{"formula": "MgZnSe (Mg content 48.9%)", "sg": "#216", "case": "disordered solid solution", "xc": "DFT-HSE06", "theoretical band gap with SOC [eV]": 2.85, "theoretical bowing constant of the band gap [eV]": 0.38}
{"formula": "Heusler Pd2TiIn(111)", "case": "top layer half a layer of Pd, then In", "xc": "DFT-r2SCAN", "work function Φ [eV]": 4.02}
{"formula": "Zn2Si2AsP3", "sg": "#5", "case": "As-on-P antisite defect (As_P), 4c position, (x, y, z) = (0.25, 0.76, 0.27), growth chemical potentials minimizing the defect's E_form", "xc": "r2SCAN with HSE06 band edges", "E_f(q = 0, EF = E_VBM) [eV]": 0.04}
{"formula": "NaCdAs", "sg": "Pnma", "case": "Cd vacancy", "xc": "r2SCAN with HSE06 band edges", "acceptor ionization energy (0/-) [eV]": 0.02, "(0/-) charge transition level below the CBM [eV]": 0.22, "(-/2-) charge transition level above the VBM [eV]": 0.08, "(-/2-) charge transition level below the CBM [eV]": 0.16}
{"formula": "wurtzite zinc monoxide", "sg": "#186", "case": "Ag–N complex (Ag_Zn–N_O)", "xc": "DFT-r2SCAN", "metastable (2+/+) charge transition level above the VBM [eV]": -0.40, "metastable (+/0) charge transition level above the VBM [eV]": 0.04}
{"formula": "V4SiC2", "sg": "#63", "case": "neutral vacant Si site (Va_Si), under silicon-rich conditions", "xc": "DFT-r2SCAN", "unrelaxed defect formation energy [eV]": 2.37, "change in total magnetization [Bohr magnetons]": 0.0}
{"formula": "LaCo4B(11-22)", "sg": "#191", "case": "top layer Co, then 2 Co", "xc": "DFT-r2SCAN", "mean tensile surface stress (τ11 + τ22)/2 [N/m]": 1.4}
{"formula": "alpha-aluminum(III) oxide", "sg": "#167", "case": "N–vacancy complex (N_O–Va_O)", "xc": "DFT-HSE06", "remark": "at or just beyond a band edge in HSE06", "(-/3-) charge transition level above the VBM [eV]": 8.23, "(-/3-) charge transition level below the CBM [eV]": -0.12}
{"formula": "Zr8C2N", "sg": "C2/m", "case": "(001) surface, ending in Zr4C over N", "xc": "DFT-r2SCAN", "surface formation energy [J/m^2]": 1.67}
{"formula": "Pt3Al", "sg": "Pm-3m", "case": "(110) surface, ending in PtAl over 2 Pt and, on the other side, ending in 2 Pt over PtAl", "xc": "DFT-r2SCAN", "average surface formation energy [J/m^2]": 2.05, "mean direction-averaged surface stress (tensile positive) [N/m]": 1.0}
{"formula": "ordered GeSe0.75S0.25", "sg": "#2", "case": "Cr at the Ge position (Cr_Ge), 2i position, fractional coordinates 0.24, 0.62, 0.62", "xc": "r2SCAN+rVV10 with HSE06 band edges", "(+/0) charge transition level above the VBM [eV]": 0.24, "donor ionization energy (+/0) [eV]": 1.21, "acceptor ionization energy (0/-) [eV]": 1.14, "(0/-) charge transition level below the CBM [eV]": 0.31}
{"formula": "In6SbO12(21-34)", "sg": "#148", "case": "top layer InO3, then In4SbO6", "xc": "DFT-r2SCAN", "surface formation energy [J/m^2]": 1.16}
{"formula": "CaAu2O4", "sg": "#88", "case": "Cl at the O position (Cl_O), in equilibrium with the host's decomposition products", "xc": "r2SCAN with HSE06 band edges", "formation energy ΔEf with the Fermi level at the center of the bandgap [eV]": 2.15}
{"formula": "barylite-1O (BaBe2Si2O7)", "case": "Li at the Be position (Li_Be)", "xc": "r2SCAN with HSE06 band edges", "acceptor ionization energy (0/-) [eV]": 1.84, "(0/-) charge transition level below the CBM [eV]": 5.80}
{"formula": "V3AlC2(10-11)", "sg": "#194", "case": "top layer Al (out of VAlC), then V, VC (out of VAlC), V, C, AlC (out of VAlC) and V", "xc": "DFT-r2SCAN", "work function Φ [eV]": 4.27}
{"formula": "anatase titanium(IV) oxide", "case": "Mg–Y complex (Mg_Ti–Y_Ti)", "xc": "DFT-HSE06", "remark": "the host may rearrange around Mg_Ti–Y_Ti(0)", "spin magnetic moment in the 0 charge state [Bohr magnetons]": 1}